With r2SCAN, we obtain for aragonite-type SrCO3 an electron Frohlich coupling of 4.23, an electron polaron binding of 215 meV, an electron polaron mass of 2.8 m_e, a hole Frohlich coupling of 7.05 and a mean longitudinal polar phonon of 48 meV.
Calculations on B2 C1 Pt2 Y1 (I4/mmm) with PBEsol+SOC yield a plasma energy of 4.8 eV, a root mean square Fermi speed of 0.49 ×10⁶ m/s, a coupling weighted logarithmic mean phonon energy of 18 meV, a coupling weighted root mean square phonon energy of 36 meV, a lambda times mean square phonon energy of 1600 meV² and a phonon energy below which half of lambda lies of 13 meV.
Calculations on Ca1 Se6 Sr5 (C2/m) with r2SCAN and r2SCAN+rVV10 yield an electronic permittivity of 4.78, an ionic permittivity of 5.64, a refractive index of 2.19, a birefringence of 0.000, a reflectance below the gap of 0.139 and an electronic polarisability of 47.4 Å³ per formula unit.
With r2SCAN+rVV10, we obtain for ordered MgTe0.2Se0.8 (I-4m2) (at T = 300 K) a frequency below which heat is carried in 100 nm grains (50%) of 66 cm-1 and a frequency below which heat is carried in 100 nm grains (90%) of 114 cm-1.
Calculations on pyrochlore Nd2Zr2O7 (at T = 300 K) with r2SCAN yield a cubic forces at classical thermal displacements percent of harmonic of 14, a four phonon percent of heat carrying phonons scattering of 14 and a tunnelling percent of conductivity of 33.
With HSE06+SOC, we obtain for holes in the valence band of sulvanite-type Cu3VSe4 a highest power factor over relaxation time (with a coefficient of at least 100 microvolt per K, 300 K) of 13 ×10¹⁰ W/(m K² s).
With r2SCAN+SOC, we obtain for holes in ZnBeS2 (Pna21) a highest power factor over relaxation time (300 K) of 9.3 ×10¹⁰ W/(m K² s), a highest power factor over relaxation time (600 K) of 31 ×10¹⁰ W/(m K² s) and a highest power factor over relaxation time (900 K) of 54 ×10¹⁰ W/(m K² s).
With r2SCAN and r2SCAN+rVV10, we obtain for O13 P2 Te4 (P21/c) an electronic permittivity of 4.08, an ionic permittivity of 12.7, a refractive index of 2.02, a birefringence of 0.042, a reflectance below the gap of 0.114 and an electronic polarisability of 31.4 Å³ per formula unit.
Calculations on holes in the valence band of α-GaF3 with HSE06+SOC (remark: The holes are so heavy that they may hop rather than move in bands, which the calculation assumes) yield a Seebeck coefficient at 900 K (doping 1e+18 per cm³) of 945 μV/K, a Seebeck coefficient at 900 K (doping 1e+19 per cm³) of 747 μV/K, a Seebeck coefficient at 900 K (doping 1e+20 per cm³) of 549 μV/K and a Seebeck coefficient at 900 K (doping 1e+21 per cm³) of 350 μV/K.
With HSE06+SOC, we obtain for conduction electrons in O4 Sn3 (Pbam) a highest power factor over relaxation time (300 K) of 25 ×10¹⁰ W/(m K² s), a highest power factor over relaxation time (600 K) of 50 ×10¹⁰ W/(m K² s) and a highest power factor over relaxation time (900 K) of 74 ×10¹⁰ W/(m K² s).
Calculations on holes in CsBe2(BO3)F2 (R32) with r2SCAN+SOC yield a Seebeck coefficient at 300 K (doping 1e+18 per cm³) of 717 μV/K, a Seebeck coefficient at 300 K (doping 1e+19 per cm³) of 519 μV/K, a Seebeck coefficient at 300 K (doping 1e+20 per cm³) of 322 μV/K and a Seebeck coefficient at 300 K (doping 1e+21 per cm³) of 132 μV/K.
Calculations on conduction electrons in cubic BN with r2SCAN+SOC yield a Seebeck coefficient at 300 K (doping 1e+18 per cm³) of -477 μV/K, a Seebeck coefficient at 300 K (doping 1e+19 per cm³) of -282 μV/K, a Seebeck coefficient at 300 K (doping 1e+20 per cm³) of -111 μV/K and a Seebeck coefficient at 300 K (doping 1e+21 per cm³) of -27 μV/K.
Calculations on O6 P2 Rb2 Sr1 (C2/m) with r2SCAN yield a highest phonon frequency of 1150 cm-1, a highest longitudinal phonon frequency at gamma of 1149 cm-1, a mean phonon frequency of 381 cm-1, a Debye temperature of the mean phonon frequency of 731 K, a widest phonon gap of 250 cm-1 and a zero point energy of 70.9 meV/atom.
With r2SCAN, we obtain for Al2 S3 (R-3c) (at T = 600 K) a lattice thermal conductivity within one 100 nm grain (a) of 4.0 W/(m K), a lattice thermal conductivity within one 100 nm grain (b) of 4.0 W/(m K) and a lattice thermal conductivity within one 100 nm grain (c) of 5.1 W/(m K).
With r2SCAN, we obtain for Ga1 Gd1 O3 (Pnma) (at T = 600 K) a lattice thermal conductivity of 3.6 W/(m K), an isotopically pure lattice thermal conductivity of 3.6 W/(m K), a lattice thermal conductivity in 100 nm grains of 2.9 W/(m K), a lattice thermal diffusivity of 1.0 mm²/s, an isochoric heat capacity of 3.46 MJ/(m³ K) and a heat capacity weighted anharmonic linewidth percent of frequency of 5.3.
With r2SCAN+rVV10, we obtain for CuVO(SeO3)2 (P21/c) (remark: without LO-TO splitting) a top optical phonon of 977 cm⁻¹.
Calculations on Hf1 Pt4 Sb4 Zr2 (I-42m) (at T = 600 K) with r2SCAN yield a frequency below which heat is carried in 100 nm grains (50%) of 53 cm-1 and a frequency below which heat is carried in 100 nm grains (90%) of 130 cm-1.
With r2SCAN+SOC, we obtain for FePSe (P21/c) (remark: The undoped crystal's own electrons and holes change the coefficient by 10 μV/K or more up to 10¹⁹ per cm³ at 900 K, and the second set's often at heavier doping and lower temperature too. Those values, of which some even have their sign reversed, hang on the gap, and on giving electrons and holes the same relaxation time. r2SCAN usually makes a gap too narrow) a undoped conductivity over relaxation time (best conducting, 600 K) of 0.00029 ×10¹⁸ per Ω m s, a undoped conductivity over relaxation time (best conducting, 900 K) of 0.022 ×10¹⁸ per Ω m s, a undoped conductivity over relaxation time (second, 600 K) of 0.00027 ×10¹⁸ per Ω m s, a undoped conductivity over relaxation time (second, 900 K) of 0.019 ×10¹⁸ per Ω m s, a undoped conductivity over relaxation time (third, 600 K) of 0.00018 ×10¹⁸ per Ω m s and a undoped conductivity over relaxation time (third, 900 K) of 0.013 ×10¹⁸ per Ω m s.
With HSE06, we obtain for Ca3 Mo1 O6 (C2/m) an electronic permittivity of 4.08, a refractive index of 2.02, a birefringence of 0.036, a reflectance below the gap of 0.114 and an electronic polarisability of 15.8 Å³ per formula unit.
With HSE06+SOC, we obtain for conduction electrons in TlSe-type In0.5Ga0.5Se (I4/mcm) a highest power factor over relaxation time (300 K) of 2.6 ×10¹⁰ W/(m K² s), a highest power factor over relaxation time (600 K) of 9.6 ×10¹⁰ W/(m K² s) and a highest power factor over relaxation time (900 K) of 19 ×10¹⁰ W/(m K² s).
Calculations on Bi1 O6 Sc1 Te1 (P-31c) with r2SCAN yield a vibrational free energy (50 K) of 66 meV/atom, a vibrational free energy (100 K) of 64 meV/atom, a vibrational free energy (200 K) of 54 meV/atom, a vibrational free energy (298 K) of 36 meV/atom, a vibrational free energy (600 K) of -53 meV/atom and a vibrational free energy (1000 K) of -227 meV/atom.
With r2SCAN, we obtain for Hf1 O12 Sr4 Zr3 (P-1) a vibrational free energy (50 K) of 56 meV/atom, a vibrational free energy (100 K) of 54 meV/atom, a vibrational free energy (200 K) of 42 meV/atom, a vibrational free energy (298 K) of 22 meV/atom, a vibrational free energy (600 K) of -77 meV/atom and a vibrational free energy (1000 K) of -265 meV/atom.
Calculations on Rh1 Sn1 Ti1 (Cm) (at T = 300 K) with r2SCAN yield a lattice thermal conductivity within one 100 nm grain (a) of 4.9 W/(m K), a lattice thermal conductivity within one 100 nm grain (b) of 5.8 W/(m K) and a lattice thermal conductivity within one 100 nm grain (c) of 3.7 W/(m K).
Calculations on holes in the valence band of As1 F3 Ga1 H2 O4 Rb1 (C2/c) with r2SCAN+SOC (remark: The holes are so heavy that they may hop rather than move in bands, which the calculation assumes) yield a Seebeck coefficient at 300 K (doping 1e+18 per cm³) of 781 μV/K, a Seebeck coefficient at 300 K (doping 1e+19 per cm³) of 582 μV/K, a Seebeck coefficient at 300 K (doping 1e+20 per cm³) of 384 μV/K and a Seebeck coefficient at 300 K (doping 1e+21 per cm³) of 187 μV/K.